DFT results

Task: estimate the transition-state theory with Eckart tunneling on ωB97M-V//ωB97X-D3(BJ) result for gas-phase H2O activation by RhCl(CO) through oxidative addition to yield RhH(OH)Cl(CO) (remark: this method missed its lab check on rates; needs a change of spin, so may be far slower; may be far slower at low pressure).
Answer: log10 of the reaction probability per collision (100 °C, singlet path, high-pressure limit) -12.4, log10 of the reaction probability per collision (200 °C, singlet path, high-pressure limit) -10.6, log10 of the reaction probability per collision (300 °C, singlet path, high-pressure limit) -9.3 and log10 of the reaction probability per collision (400 °C, singlet path, high-pressure limit) -8.4